DFT results

With r2SCAN+rVV10 with HSE06 band edges, we obtain for I-42m Cu2HgGeS4(001) on P-4m2 InGaP2(001) [zincblende (100)] a valence band lineup (Cu2HgGeS4 measured from InGaP2) of -0.859 eV and a conduction band lineup (Cu2HgGeS4 measured from InGaP2) of -1.56 eV.